First-principles data

Al3Ir in P63/mmc, partner: Mg(0001); r²SCAN+rVV10; work of adhesion to Mg(0001) by r2SCAN+rVV10: 1.76 J/m²; wetting ratio with Mg(0001) by r2SCAN+rVV10: 1.24; energy of the interface with Mg(0001) by r2SCAN+rVV10: 0.67 J/m²
YKC3 in Pmmn, partner: Mg(0001); r²SCAN+rVV10; work of adhesion to Mg(0001) by r2SCAN+rVV10: 0.37 J/m²; wetting ratio with Mg(0001) by r2SCAN+rVV10: 0.26; energy of the interface with Mg(0001) by r2SCAN+rVV10: 0.71 J/m²
CoHf6Sb2 in P-62m, partner: Mg(0001); r²SCAN+rVV10; work of adhesion to Mg(0001) by r2SCAN+rVV10: 2.25 J/m²; wetting ratio with Mg(0001) by r2SCAN+rVV10: 1.59